[HSE06 on r2SCAN+rVV10 geometries] substrate-free ultrathin film of anatase-type TiO2 (parent space group I41/amd, (001) orientation, 6 cation layers), ε_∥ = +2% (biaxial), no surface passivation (remark: not checked against measurements; these methods wrongly put other TiO2 phases below rutile): energy relative to the bulk rutile (P42/mnm) phase without strain = 293.7 meV per cation, energy of the equally strained crystal that it was cut from relative to the bulk rutile (P42/mnm) phase without strain = -53.1 meV per cation